La2Pt3CuAs4 (space group P-4m2); r2SCAN; Cu quadrupolar coupling constant CQ (absolute value): 0.497 MHz; highest zero-field quadrupole resonance frequency of the Cu nuclei: 0.248 MHz
CsZnPdF5 (space group Imma); r2SCAN; Zn quadrupolar coupling constant CQ (absolute value): 5.46 MHz; highest zero-field quadrupole resonance frequency of the Zn nuclei: 1.60 MHz
CsCeCoSe3 (space group Cmcm); r2SCAN+rVV10; Co quadrupolar coupling constant CQ (absolute value): 11.3 MHz; highest zero-field quadrupole resonance frequency of the Co nuclei: 2.19 MHz
barium gadolinium tantalate (space group C2/m); r2SCAN; Gd quadrupolar coupling constant CQ (absolute value): 57.9 MHz; highest zero-field quadrupole resonance frequency of the Gd nuclei: 32.9 MHz; Vzz at the Ta nucleus: 1.08 ×10²¹ V/m²; EFG asymmetry parameter η at the Ta site: 0.80; Ta quadrupolar coupling constant CQ (absolute value): 83.1 MHz; highest zero-field quadrupole resonance frequency of the Ta nuclei: 16.6 MHz
Mg3BiSb (space group P21/m); r2SCAN+rVV10; Sb quadrupolar coupling constant CQ (absolute value): 53.3 MHz; highest zero-field quadrupole resonance frequency of the Sb nuclei: 14.7 MHz
Cs2ScTe3O12 (space group R-3m); r2SCAN; Sc quadrupolar coupling constant CQ (absolute value): 8.03 MHz; highest zero-field quadrupole resonance frequency of the Sc nuclei: 1.72 MHz; Vzz at the Te nucleus: -23.3 ×10²¹ V/m²; EFG asymmetry parameter η at the Te site: 0.22
KAu2SbS4 (space group I222); r2SCAN+rVV10; Sb quadrupolar coupling constant CQ (absolute value): 17.0 MHz; highest zero-field quadrupole resonance frequency of the Sb nuclei: 4.64 MHz; Vzz at the S nucleus: 16.9 ×10²¹ V/m²; EFG asymmetry parameter η at the S site: 0.92; S quadrupolar coupling constant CQ (absolute value): 28.3 MHz; highest zero-field quadrupole resonance frequency of the S nuclei: 16.0 MHz
CaIr2Al2 (space group P4/mbm); r2SCAN; Al quadrupolar coupling constant CQ (absolute value): 4.36 MHz; highest zero-field quadrupole resonance frequency of the Al nuclei: 1.31 MHz
VBrCl (space group P3m1); r2SCAN+U+rVV10; Br quadrupolar coupling constant CQ (absolute value): 5.91 MHz; highest zero-field quadrupole resonance frequency of the Br nuclei: 3.38 MHz; Vzz at the Cl nucleus: -3.22 ×10²¹ V/m²; EFG asymmetry parameter η at the Cl site: 0.14; Cl quadrupolar coupling constant CQ (absolute value): 6.36 MHz; highest zero-field quadrupole resonance frequency of the Cl nuclei: 3.19 MHz
Ba2MnAlS5 (space group Cmc21); r2SCAN+rVV10; Al quadrupolar coupling constant CQ (absolute value): 5.84 MHz; highest zero-field quadrupole resonance frequency of the Al nuclei: 1.75 MHz
GaTaBr6 (space group C2/m); r2SCAN+rVV10; Ta quadrupolar coupling constant CQ (absolute value): 340 MHz; highest zero-field quadrupole resonance frequency of the Ta nuclei: 72.2 MHz
CsGdZnS3 (space group Cmcm); r2SCAN+rVV10; Gd quadrupolar coupling constant CQ (absolute value): 213 MHz; highest zero-field quadrupole resonance frequency of the Gd nuclei: 110 MHz; Vzz at the Zn nucleus: -4.83 ×10²¹ V/m²; EFG asymmetry parameter η at the Zn site: 0.03; Zn quadrupolar coupling constant CQ (absolute value): 14.3 MHz; highest zero-field quadrupole resonance frequency of the Zn nuclei: 4.27 MHz
C7H7BrOS (space group P212121); r2SCAN+rVV10; S quadrupolar coupling constant CQ (absolute value): 32.2 MHz; highest zero-field quadrupole resonance frequency of the S nuclei: 16.3 MHz; Vzz at the Br nucleus: 73.8 ×10²¹ V/m²; EFG asymmetry parameter η at the Br site: 0.08; Br quadrupolar coupling constant CQ (absolute value): 551 MHz; highest zero-field quadrupole resonance frequency of the Br nuclei: 276 MHz
LaZrCu (space group Cmcm); r2SCAN; Zr quadrupolar coupling constant CQ (absolute value): 23.2 MHz; highest zero-field quadrupole resonance frequency of the Zr nuclei: 6.37 MHz; Vzz at the Cu nucleus: 0.90 ×10²¹ V/m²; EFG asymmetry parameter η at the Cu site: 0.10; Cu quadrupolar coupling constant CQ (absolute value): 4.80 MHz; highest zero-field quadrupole resonance frequency of the Cu nuclei: 2.41 MHz
BaMg2In2 (space group I4/mmm); r2SCAN; Mg quadrupolar coupling constant CQ (absolute value): 1.51 MHz; highest zero-field quadrupole resonance frequency of the Mg nuclei: 0.452 MHz; Vzz at the In nucleus: 2.27 ×10²¹ V/m²; EFG asymmetry parameter η at the In site: 0.00; In quadrupolar coupling constant CQ (absolute value): 42.5 MHz; highest zero-field quadrupole resonance frequency of the In nuclei: 7.08 MHz
MgNiAl4 (space group Cmcm); r2SCAN; Ni quadrupolar coupling constant CQ (absolute value): 5.94 MHz; highest zero-field quadrupole resonance frequency of the Ni nuclei: 2.97 MHz